Simulation summary

[r2SCAN+rVV10] KHgAs (P63/mmc): net moment = 0.00 μB per atom
[r2SCAN+rVV10] W3TeS5 (Cm): net moment = 0.00 μB per atom
[revTPSS] AcB6 (Pm-3m): net moment = 0.00 μB per atom
[DFT (r2SCAN)] CaYZrSb3 (Imm2): net moment = 0.00 μB per atom
[r2SCAN+rVV10] CsBa4Sn4 (Pmmn) (remark: the magnetic order is undecided): net moment = 0.07 μB per atom
[DFT (r2SCAN)] La2YThN4 (P2/m): net moment = 0.00 μB per atom
[r2SCAN+rVV10] CuZnTaTe4 (I222): net moment = 0.00 μB per atom
[HSE06+D3] CuInF6 (R-3): net moment = 0.00 μB per atom
[r2SCAN+rVV10] α-caesium chloride: net moment = 0.00 μB per atom
[DFT (r2SCAN)] CsBa3Ir6O19 (R3): net moment = 0.00 μB per atom
[DFT (r2SCAN)] Sc4Ru3In (P4/mmm): net moment = 0.00 μB per atom
[r2SCAN+U] Mg4HgV3P16O48 (P-1) (remark: the magnetic order is undecided): net moment = 0.12 μB per atom
[DFT (r2SCAN)] Nd5NiBi2 (Pbam) (remark: 4f moments left out; the magnetic order is undecided): net moment = 0.06 μB per atom
[r2SCAN+rVV10] Ti2ON2 (P1): net moment = 0.00 μB per atom
[r2SCAN+rVV10] trithallium phosphate (P63): net moment = 0.00 μB per atom
[DFT (r2SCAN)] Ho3TaO7 (P1) (remark: 4f moments left out): net moment = 0.00 μB per atom
[DFT (r2SCAN)] Zr3Co (Pnma): net moment = 0.00 μB per atom
[r2SCAN+rVV10] Hf4In2C3 (P-3m1): net moment = 0.00 μB per atom
[DFT (r2SCAN)] MgIr2Ge (Fm-3m): net moment = 0.00 μB per atom
[DFT (r2SCAN)] W2B3 (P-3m1): net moment = 0.00 μB per atom
[r2SCAN+rVV10] HgB4As4S (I-4): net moment = 0.00 μB per atom
[DFT (r2SCAN)] CuHgZnScTe4 (I-4): net moment = 0.00 μB per atom
[r2SCAN+rVV10] Ti5Sn2B8 (P-3m1): net moment = 0.00 μB per atom
[DFT (r2SCAN)] Sm9Fe8Ge12O48 (C2) (remark: 4f moments left out; the magnetic order is undecided): net moment = 0.00 μB per atom